* gaseous Ru(tBu-dad), name: (1,4-di-tert-butyl-1,4-diazabutadiene)ruthenium: ωB97M-V without VV10//ωB97X-D3(BJ) (remark: a ground state's spin is unsure) μ_tot 1.59 D